r2SCAN meta-GGA run on Ca2ZnGa3Al4 [P-4m2], Sn substituting for Ga (4-fold site), 1 in 12 finished: lattice constant a = 4.278 Å, lattice constant c = 10.94 Å, mean distance from the doped site to its 4 nearest neighbours = 2.700 Å, change in volume per atom = 1.376 %